DFT results

compound; case; method; remark; result
amorphous HfO2 with 6.7×10¹⁴ OH/cm²; reaction GeCl4 → GeCl3* + Cl*, slab cell with a surface area of 1.19 nm²; HSE06-D3(BJ)//r2SCAN+rVV10; "not checked against measurements; one patch of a glass that a learned potential made"; ΔEr for forming the adsorbed products from the non-interacting reactants -1.62 eV
clean TiN(100) surface; "reaction ZnEt2 → ZnEt* + Et* (ZnEt2 = diethylzinc) at a full inhibitor layer of butanethiol (bound by BuSH → C4H9S* + ½ H2; 5.6 per nm²), less one molecule per cell,, slab cell with a surface area of 1.78 nm²"; optB88-vdW//r2SCAN+rVV10; "not checked against measurements; other bonds change too; the inhibitors move aside, over an unknown barrier; the reference layer relaxed to a lower form"; ΔEr for forming the adsorbed products from the non-interacting reactants -0.11 eV
amorphous SiO2 with 4.1 OH per nm²; "reaction Mo(MeCp)(CO)2(NO) → Mo(MeCp)(CO)(NO)* + CO (Mo(MeCp)(CO)2(NO) = dicarbonyl(methylcyclopentadienyl)(nitrosyl)molybdenum) at a full inhibitor layer of bis(dimethylamino)dimethylsilane (bound by SiMe2(NMe2)2 + H* → SiC4H12N* + C2H7N; 2.1 per nm²), 1.45 nm² cell"; optB88-vdW//r2SCAN+rVV10; "not checked against measurements; one patch of a glass that a learned potential made; the slab has a lower form"; ΔEr for forming the adsorbed products from the non-interacting reactants 1.25 eV
clean (0001) surface of ruthenium; reaction Cu(dmap)2 → Cu(dmap)* + dmap* (Cu(dmap)2 = bis(1-dimethylamino-2-propoxo)copper), slab cell with a surface area of 1.57 nm²; RPBE//r2SCAN+rVV10; not checked against measurements; reaction energy from the separated reactants to the adsorbed products, with the surface annealed -1.23 eV